DFT results

Calculations on Mn5FeCo4 [P4/mmm] with WC yield a density of states N(E) averaged over approximately EF ± 0.2 eV of 0.926 states/eV per atom, a spin polarization ratio near the Fermi energy of 79.51 % and a highest spin magnetic moment among all atomic sites of 2.681 Bohr magnetons.